CuZn(110)/NbSi2(0001) (C40 type) interface | r²SCAN+rVV10 | work of separation: 3.29 J/m² | work of adhesion (at most twice the metal's surface energy): 3.23 J/m² | contact angle: 0 degrees | spacing: 2.08 Å